Computed values

O4 Ti1 V1 (Cmmm), neutral O-site vacancy (v_O) (next to 2 Ti and 1 V), 24-atom cell, from the pure elements by RPBE (remark: doubtful: it includes the strain energy of another functional's geometry) => E_form 3.6 eV
F1 Rb1(001) surface (Fm-3m), 5.5 Å film by SevenNet-0 (machine-learned potential) => surface energy σ 0.1 J/m2